Calculated properties

DFT-HSE06 predicts that interstitial F in a TiN(001)/m-HfO2(010)/TiN(001) stack (d = 2.0 Å from the electrode's outermost plane, interface 1, 9.4×10¹³ cm^-2) (remark: one site in one model; the defect moves or rebonds away from this site; includes another atom's leaving its site) has a number of electrons the electrode gains from the defect, from Bader analysis of -0.46 and a fluorine Bader charge of -0.82 e.